First-principles data

At the r²SCAN level, a Ga atom (bonded to 4 O; 3.32 Å from the defect) at an O vacancy (charge +2; the missing O was bonded to 2 In and 2 Ga; nearest metals In at 2.3 Å, Ga at 2.5 Å, In at 2.6 Å, Ga at 3.0 Å and Ga at 3.3 Å) in reduced-density amorphous InGaZnO₄ (ρ = 5.53 g cm⁻³) (remark: not checked against measurements; a learned potential made the glass; without the cell's charged background, about 0.2 eV higher per unit of positive charge; with the core hole its sign may differ) shows an initial-state Ga 1s core-level binding energy shift relative to the Ga average in the defect-free film of -0.07 eV and an initial-state chemical shift of the Ga 1s XPS binding energy from the same atom's defect-free value of 0.03 eV.